HSE06 gives Al on Ga's site with added F near the interface of amorphous SiO2 on amorphous InGaZnO4 (model 2) (2.3 Å into the amorphous InGaZnO4 from interface 1) (remark: one site in one model; the passivant doesn't stay bonded at the defect; not checked against measurements) a defect passivation energy, F2 molecule reference, mid-gap Fermi level of amorphous InGaZnO4 (negative = energy released) of -1.77 eV and a reaction energy of passivation by HF with release of 1/2 H2, Fermi level at midgap of amorphous InGaZnO4 (negative = exothermic) of 1.13 eV.

HSE06 gives C on O's site with added F near the interface of amorphous Al2O3 on amorphous InGaZnO4 (1.2 Å into the amorphous InGaZnO4 from interface 1) (remark: one site in one model; includes a wider rearrangement of the stack; a nearby site is lower; a lower state of another sort isn't counted; not checked against measurements) a defect passivation energy, F2 molecule reference, mid-gap Fermi level of amorphous InGaZnO4 (negative = energy released) of -1.65 eV and a reaction energy of passivation by HF with release of 1/2 H2, Fermi level at midgap of amorphous InGaZnO4 (negative = exothermic) of 1.26 eV.